Calculated properties

According to HSE06 on r2SCAN geometries, an O atom (bonded to 1 In and 3 Zn at 1.97 to 2.11 Å) in amorphous In-Ga-Zn oxide (In:Ga:Zn = 1:1:2) (defect-free, quenched sample 3) (remark: such values missed their lab check; a learned potential made the glass) has a quadrupole coupling C_Q of ¹⁷O of 3.31 MHz. According to rev-vdW-DF2, CNH(ads) → CN(ads) + H(ads) on Al-terminated γ-TiAl(110) has a N-H distance in the transition state (breaking bond) of 1.43 Å, a magnitude of the transition state's imaginary frequency (rigid slab) of 1244 cm-1, a net Bader charge on the adsorbate in the transition state of -2.33 e and a zero-point correction to the forward barrier of -0.18 eV. According to rev-vdW-DF2, H atom transfer from adsorbed SiH₃OH to the Si-terminated (112) surface of tetragonal WSi₂, leaving SiH₂OH* has a Si-H distance in the transition state (breaking bond) of 1.56 Å, a magnitude of the transition state's imaginary frequency (rigid slab) of 230 cm-1, a net Bader charge on the adsorbate in the transition state of -0.32 e and a zero-point correction to the forward barrier of -0.05 eV. At the a mean-field microkinetic model on r2SCAN+rVV10//rev-vdW-DF2 (worse than guessing on published processes) level, thermal ALD of rhodium films on Rh(111) from [Rh(acac)3] with consecutive O₂ and H₂ exposures (doses: 10 Pa for 2 s then 100 Pa for 10 s then 100 Pa for 10 s, with 5 s purges, acac: acetylacetonate) (remark: this model missed its lab check; the model has no sink for the precursor's carbon, so any that stays limits growth; no sign that the precursor is stable; the slab's lower magnetic state isn't used) shows a highest temperature of the ALD window (scanned from 50 to 400 °C) of 400 °C. At the HISS level, amorphous indium gallium zinc oxide (In:Ga:Zn = 3:1:2 in atomic ratio) with interstitial oxygen (at a site where it rests at charge 0 as a peroxide ion, with O bonded to In at 2.15 Å, In at 2.17 Å, and O bonded to Zn at 2.00 Å, In at 2.26 Å, Fermi level at the conduction band minimum, against ½O2) (remark: a learned potential made the glass; not checked against measurements, and a related check on crystals missed; a single hole may be bound too weakly; one site in one model) shows a formation energy (charge -1) of 0.20 eV. At the ωB97M-V/SMD//B3LYP-D4 level, OH⁻-mediated Si–N bond breaking in the SiF₃-NHSi(OH)₃ cluster model of silicon nitride in water (3 further explicit waters, etchant at 1 mol/L, associative path) (remark: this method missed its lab check) shows a Gibbs energy of the third intermediate relative to the separated reactants (adduct, 25 °C) of -84.4 kJ/mol, a Gibbs energy of the fourth transition state relative to the separated reactants (Si-N breaks, 25 °C) of -70.8 kJ/mol and a Gibbs energy of the product complex relative to the separated reactants (25 °C) of -109.2 kJ/mol. At the RPBE//rev-vdW-DF2 level, C₂H₄* → CH₂CH* + H* on Ru(0001) precovered with 9.8 CH/nm² (1.02 nm² cell) (remark: not checked against measurements) shows a reaction energy (each species adsorbed separately) of -0.28 eV. At the r2SCAN-D4//ωB97X-D3(BJ) level, the gas-phase dissociative electron attachment e⁻ + MoCp2(OH)2 → MoCp2(OH) + OH⁻ (remark: not checked against measurements) shows a thermochemical threshold energy at 0 K of 1.43 eV. According to non-spin-polarized r2SCAN+rVV10//rev-vdW-DF2 in VASP, the reaction SiH3SiH2* → SiH3* + SiH2* on C49-TiSi2(021) (remark: the same calculation in rev-vdW-DF2 missed its lab check; these minima needn't be the lowest) has a forward barrier from the local minimum just before the transition state of -0.003 eV and a reverse barrier from the local minimum just after the transition state of 0.431 eV. At the DD-PBE0 on HSE06 geometries level, a vacancy of Ge next to a vacancy of Si in zinc-blende SiGe [F-43m] (an ordered alloy, charge -2, spin 1, about Cs symmetry, nucleus: Ge with 4 Si at 2.40 to 2.43 Å, 4.06 Å from the atom with the most spin, mean of 2 alike) shows a net spin on the atom (in its Voronoi cell) of 0.031 electrons. At the RPBE//r2SCAN+rVV10 level, the reaction In* + TiCl4(g) → [1 Ti in In's place, with 1 Cl adsorbed]* + InCl3(g) at a top In atom (originally bonded to 5 O) on bare bixbyite In2O3(111) (1.78 nm² cell) (remark: not checked against measurements) shows a reaction energy of the conversion of -1.64 eV. According to r2SCAN, the Σ27 (115)[1-10] symmetric tilt grain boundary in rock-salt TaC (remark: not checked against measurements) has a work of separation of 2.82 J/m².